Calculated properties

Crystal  Space group  Functional  Crystallographic density Dx [g/cc]  ⟨dNN⟩ [angstrom]  a [angstrom]  Lattice constant c [angstrom]  avg. NN distance at the Pb site (4 neighbors) [angstrom]
hexagonal PbGe₃  P6̄m2  DFT-PBEsol  6.540  2.517  4.224  13.97  2.733